Computed values

LuKO$_2$ [R$\bar{3}$m] / HSE06 hybrid DFT / calculated band gap: 5.55 eV
IrPd$_2$SbTe$_2$ [Pnma] / GGA-PBEsol / compression modulus: 127 GPa
PdV2F12 [R-3] / r2SCAN+U+rVV10 / barrier height for layer gliding: 1.45 meV Å⁻²
Li$_4$TeO$_5$ [P$\bar{1}$] / HSE06 hybrid DFT / calculated direct gap E$_g$^dir: 5.13 eV
ThB$_2$O$_5$ [P3$_1$21] / HSE06 hybrid DFT / calculated band gap: 6.79 eV
Al$_5$BiSi$_2$Te$_4$ [C2/m] / r2SCAN+D4 / V/N: 29.7 Å³/atom
HgAg$_2$SiS$_4$ [I$\bar{4}$2m] / r2SCAN meta-GGA / formation energy: -0.42 eV/atom
Cr$_5$B$_3$ [I4/mcm], (213) face, non-spin-polarized / r2SCAN meta-GGA / electron work function: 4.71 eV [expt.: Cr5B3 (I4/mcm): work function = 2.74 eV (298 K)]